Computed values

Compound & Case & Theory & Remark & ¹¹⁵In quadrupolar coupling constant C_Q [MHz] & Electric field gradient asymmetry parameter \\
\hline
low-density amorphous InGaZnO$_{4}$ (5.53 g/cm³) & In atom (with a share of the trapped electrons; neighbours O at 2.14, 2.18, 2.18 and 2.59 Å; nearest metal Zn at 2.64 Å; 2.88 Å from the defect) at an O vacancy holding one H (charge -1; as H on metal; the missing O was bonded to 1 Ga and 2 Zn; nearest metals Ga at 1.8 Å, Zn at 2.1 Å, Zn at 2.6 Å, In at 2.9 Å and Ga at 3.1 Å) & LAK on r2SCAN geometries & such values missed their lab check, which had only other elements; a learned potential made the glass; the structure isn't a minimum in HSE06; it may ionize in a larger cell; metals trap two of the electrons, and in HSE06 such forms are almost never as stable as charge +1; includes a lasting rearrangement of the glass & -345 & 0.52 \\